{"formula": "orthorhombic Al₂In₂SbTe₃", "sg": "Imm2, #44", "xc": "WC", "remark": "doubtful: it includes the strain energy of another functional's geometry", "energy relative to the composition-weighted average of In₄SbTe₃ and Al₄SbTe₃ in their I4/mmm forms [meV per atom]": 14.67}
{"formula": "Al3InSbTe3", "sg": "Immm", "xc": "WC", "remark": "doubtful: it includes the strain energy of another functional's geometry", "energy relative to the composition-weighted average of In₄SbTe₃ and Al₄SbTe₃ in their I4/mmm forms [meV per atom]": 16.44}